Task: estimate the HSE06@PBE result for a F atom occupying an O lattice site (F_O) (next to 5 Li and 1 Mo) in Li6GeMoO8 (space group P2, No. 3) (dopant: F, 6.25%).
Answer: theoretical gap between the highest occupied and lowest unoccupied levels 2.219 eV, total spin moment per cell 1 μB and maximum local spin moment 0.738 μB

Task: estimate the r²SCAN result for hexagonal WSi2 (space group P6222).
Answer: theoretical gap between the highest occupied and lowest unoccupied levels 0.130 eV

Q: What does PBE+D3(BJ) give for a P atom occupying a Se lattice site (P_Se) (site 3 of 4) in ordered Hf0.75Zr0.25Se2 (space group P2/m, No. 10) (substituted fraction x = 1/16)?
A: The theoretical gap between the highest occupied and lowest unoccupied levels is 0.000 eV.

Q: What does LDA give for a neutral H interstitial in ScGe2SbTe5 (space group P3m1) (36-atom cell)?
A: The theoretical gap between the highest occupied and lowest unoccupied levels is 0.000 eV.

Q: What does HSE06@PBE give for a P atom occupying an O lattice site (P_O) (2-fold site) in alumina (space group Pnnm, No. 58) (dopant: P, 8.33%)?
A: The theoretical gap between the highest occupied and lowest unoccupied levels is 1.926 eV, the total spin moment per cell is 1 μB and the maximum local spin moment is 0.293 μB.

Task: estimate the GGA-PBEsol result for In substituting for Ge in GeSiO4 (space group C2221) (1 in 4).
Answer: theoretical gap between the highest occupied and lowest unoccupied levels 0.000 eV

Task: estimate the HSEsol result for a Sb atom occupying a Se lattice site (Sb_Se) in ordered Cd0.5Hg0.5S0.5Se0.5 (space group P3m1, No. 156) (substituted fraction x = 1/9).
Answer: theoretical gap between the highest occupied and lowest unoccupied levels 0.186 eV, total spin moment per cell 1.001 μB and maximum local spin moment 0.185 μB

Task: estimate the r²SCAN result for a Mn atom occupying a Ni lattice site (Mn_Ni) (3-fold site) in Ni20B6Sn3 (space group Fm-3m, No. 225) (substituted fraction x = 1/20) (remark: doubtful: the moment doesn't fit the electron count, so bands are partly filled on this k-mesh).
Answer: theoretical gap between the highest occupied and lowest unoccupied levels 0.000 eV

Q: What does GGA-PBEsol give for a neutral In vacancy (next to 3 As and 1 P) in In3PAs2 (space group P3m1) (24-atom cell)?
A: The theoretical gap between the highest occupied and lowest unoccupied levels is 0.000 eV.

Q: What does LDA give for InAlPBi (space group Pm)?
A: The theoretical gap between the highest occupied and lowest unoccupied levels is 0.000 eV.

Task: estimate the GGA-PBE result for a neutral Ga interstitial (Ga_i) in ordered In0.75Ga0.125Al0.125N (space group P3m1, No. 156) (cell size N_atoms = 32).
Answer: theoretical gap between the highest occupied and lowest unoccupied levels 0.000 eV

Task: estimate the PBEsol+D3(BJ) result for an In atom occupying a Mg lattice site (In_Mg) in BaMg2Bi2 (space group P-3m1, No. 164) (biaxial ε_∥ = +1.5% on (0001), 25% In).
Answer: theoretical gap between the highest occupied and lowest unoccupied levels 0.000 eV

Q: What does GGA-PBEsol give for Pb3Sn2S5 (space group C2/m, No. 12)?
A: The theoretical gap between the highest occupied and lowest unoccupied levels is 0.000 eV.

Task: estimate the HSE06+D3(BJ) result for Hg2Zn3S2Te3 (space group Cm).
Answer: theoretical gap between the highest occupied and lowest unoccupied levels 0.107 eV

Q: What does GGA-PBE give for a neutral missing Te atom (v_Te) (site 2 of 4) in ordered W0.75Mo0.25STe (space group P3m1, No. 156) (cell size N_atoms = 36)?
A: The theoretical gap between the highest occupied and lowest unoccupied levels is 0.016 eV.

Task: estimate the GGA-PBE result for a Zn atom occupying a Ga lattice site (Zn_Ga) (site 2 of 5) in InGa5As6 (space group P3m1, No. 156) (substituted fraction x = 1/20).
Answer: theoretical gap between the highest occupied and lowest unoccupied levels 0.000 eV

Task: estimate the HSE result for a neutral P interstitial (P_i) in KMgP (space group P4/nmm, No. 129) (cell size N_atoms = 24).
Answer: theoretical gap between the highest occupied and lowest unoccupied levels 0.000 eV

Task: estimate the GGA-PBE result for Pb substituting for In in InP (space group I-4m2) (under -0.5% of biaxial strain in the (001) plane, 1 in 16).
Answer: theoretical gap between the highest occupied and lowest unoccupied levels 0.000 eV

Task: estimate the GGA-PBE result for Sb substituting for S in a sheet of HfS2 (7.14% Sb).
Answer: theoretical gap between the highest occupied and lowest unoccupied levels 0.000 eV

Q: What does RPBE give for Ca3Ag3P2Bi (space group P3, No. 143)?
A: The theoretical gap between the highest occupied and lowest unoccupied levels is 0.042 eV.

Task: estimate the HSE06@PBE result for a neutral missing H atom (v_H) (site 2 of 2) in H4NF (space group P6_3mc, No. 186) (cell size N_atoms = 36).
Answer: theoretical gap between the highest occupied and lowest unoccupied levels 4.314 eV, total spin moment per cell 1 μB and maximum local spin moment 0.343 μB

Q: What does LDA give for TiSnSe4 (space group P3m1, No. 156)?
A: The theoretical gap between the highest occupied and lowest unoccupied levels is 0.000 eV.

Task: estimate the PBE+D3(BJ) result for a Sb atom occupying a S lattice site (Sb_S) (site 1 of 3) in ordered HfS1.5Se0.5 (space group P3m1, No. 156) (substituted fraction x = 1/12).
Answer: theoretical gap between the highest occupied and lowest unoccupied levels 0.000 eV

Task: estimate the r2SCAN+rVV10 result for a neutral missing W atom (v_W) in 2H-tungsten disulfide (space group P6_3/mmc, No. 194) (cell size N_atoms = 24).
Answer: theoretical gap between the highest occupied and lowest unoccupied levels 0.017 eV

Task: estimate the GGA-PBEsol result for neutral interstitial Cu (Cu_i) in Al3P2As (space group P3m1, No. 156) (cell size N_atoms = 24).
Answer: theoretical gap between the highest occupied and lowest unoccupied levels 0.000 eV

Q: What does rev-vdW-DF2 give for a Sb atom occupying a Se lattice site (Sb_Se) (site 3 of 5) in ordered Hf0.8Zr0.2Se2 (space group P-3m1, No. 164) (dopant: Sb, 3.33%)?
A: The theoretical gap between the highest occupied and lowest unoccupied levels is 0.000 eV.

Q: What does HSE give for a N atom occupying an O lattice site (N_O) (site 2 of 3) in tungsten trioxide (space group P2_1/c, No. 14) (dopant: N, 8.33%)?
A: The theoretical gap between the highest occupied and lowest unoccupied levels is 0.673 eV, the total spin moment per cell is 1 μB and the maximum local spin moment is 0.570 μB.

Q: What does HSE give for a Eu atom occupying a Lu lattice site (Eu_Lu) (site 2 of 2) in Lu2NbVO8 (space group I-4, No. 82) (substituted fraction x = 1/4)?
A: The theoretical gap between the highest occupied and lowest unoccupied levels is 3.505 eV, the total spin moment per cell is 6 μB and the maximum local spin moment is 5.895 μB.

Task: estimate the GGA-PBE result for a neutral missing Ge atom (v_Ge) (site 3 of 6) in SnGe3Si3 (space group Imm2, No. 44) (cell size N_atoms = 28).
Answer: theoretical gap between the highest occupied and lowest unoccupied levels 0.000 eV

Task: estimate the GGA-PBEsol result for a Sn atom occupying a Ga lattice site (Sn_Ga) (next to 1 As, 1 P and 2 Sb) in Ga2Al4As2PSb3 (space group Pm, No. 6) (substituted fraction x = 1/4).
Answer: theoretical gap between the highest occupied and lowest unoccupied levels 0.000 eV

Q: What does r2SCAN0 give for a Si atom occupying an As lattice site (Si_As) in Ga2AlP2As (space group P3m1, No. 156) (substituted fraction x = 1/4)?
A: The theoretical gap between the highest occupied and lowest unoccupied levels is 0.000 eV.

Task: estimate the GGA-PBEsol result for a neutral missing Co atom (v_Co) (next to 6 Co, 1 Ge and 6 Si) in ordered CoGe0.25Si0.75 (space group R3, No. 146) (cell size N_atoms = 32).
Answer: theoretical gap between the highest occupied and lowest unoccupied levels 0.000 eV